Simulation summary

CuAgCs<sub>2</sub>Br<sub>5</sub>Cl (space group I4mm) | DFT-r2SCAN | Cs<sub>2</sub>AgCuBr<sub>6</sub>–Cs<sub>2</sub>AgCuCl<sub>6</sub> mixing energy (I4/mmm endmembers as reference) 2.582 meV/atom